First-principles data

Formula, Symmetry, Theory, Calculated band-gap energy [eV]
BeInAlTe4, I-4, DFT-HSE06, 1.8
K5AuAs2, P63/mmc, DFT-HSE06, 1.0
Yb2AlTaO6, Fm-3m, DFT-HSE06, 2.4
KCu2VS4, Ama2, DFT-HSE06, 2.1